Computed values

When tetragonal K2NiH4 (I4/mmm, no. 139) is calculated with r2SCAN meta-GGA, the volume is 17.2 Å³/atom.

When Ru: the Ru(0001) surface with 4 N added, structure 5a4850 is calculated with our DFT code (PBEsol), the E_rel (start = 0) is -2.79 eV.

When hexagonal BN (P-6m2, no. 187) is calculated with r2SCAN meta-GGA, the ε∞ (r2SCAN) is 3.85. When BN (phase not stated) is measured, the electronic permittivity is 4.5 (optical dielectric constant).

When monoclinic PdTaNbS6 (Cm, no. 8) is calculated with r²SCAN+rVV10, the volume is 19.5 Å³/atom.

We ran a hydrogen-like model (on r²SCAN+rVV10's band mass) on an As-for-Se substitution in orthorhombic Cu2ZnSiSe4 (Pnma, no. 62) (remark: a hydrogen-like estimate) and found that its EA − EV is 0.12 eV and its deepest defect level measured from the nearest band edge is 0.12 eV.

When rhombohedral Pa3O6Cl(0001) (R-3m, no. 166) is calculated with DFT (PBE), the electron work function is 5.26 eV.

When Al-adjacent fourfold vacancy in the HfO2 lattice at a Δμ(O) of −3 eV is calculated with HSE06 hybrid DFT, the relaxation energy of the first added electron is 1.42 eV and the optical depth of the first trapped electron is 3.11 eV.

We ran r²SCAN+rVV10 on orthorhombic YO(OH) (Pnma, no. 62) and found that its self-trapping energy of the hole polaron is 0.49 eV and its hole polaron level depth (ε_pol − E_VBM) is 1.92 eV.

When Li-doped CuI (10^17.9 cm⁻³) grown at 100 °C with an anion share of 0.8 is calculated with HSE (33% exact exchange) defect energies in mass action, the log10 hole carrier concentration (cm-3) is 19.86.

We ran r2SCAN meta-GGA on tetragonal Li2Be3S4 (P-4m2, no. 115) and found that its magnetic moment per atom is 0.00 μ_B/atom.

We ran r2SCAN meta-GGA on rhombohedral Sr2AlNbO6 (R-3m, no. 166) and found that its theoretical bandgap energy is 2.45 eV.

When tetragonal Cu6GaAl (P4/mmm, no. 123) is calculated with r2SCAN meta-GGA, the formation energy is -0.15 eV atom⁻¹.

When tetragonal ScRe (P4/nmm, no. 129) is calculated with DFT (PBE), the magnetic moment per atom is 0.00 μ_B/atom.

When NbIO6 (P312) is calculated with r²SCAN+rVV10, the formation energy is -1.22 eV atom⁻¹.

We ran r2SCAN meta-GGA on hexagonal NbAlB4 (P6/mmm, no. 191) and found that its formation energy is -0.41 eV atom⁻¹.

When a Σ7(21-30) zirconium bicrystal with two Re impurity atoms at the interface is calculated with VASP (PBEsol), the work of separation (WoS) is 3.41 J/m2 and the E_seg is -1.59 eV per solute.